Formula, Space group, Case, Theory, Remark, Hf-177 isotropic HFCC [MHz], Axial part (A∥ − A_iso)/2 of the ¹⁷⁷Hf hyperfine tensor [MHz]
monoclinic HfO2, "P21/c, #14", "zirconium-on-hafnium substitution adjacent to a lanthanum-on-hafnium substitution, charge 0, spin 1/2, about C1 symmetry, nucleus: Hf with 7 O at 2.02 to 2.29 Å, 3.89 Å from the atom with the most spin", r2SCAN on HSE06 geometries, the isotropic part lacks core polarization, 1.41, 3.24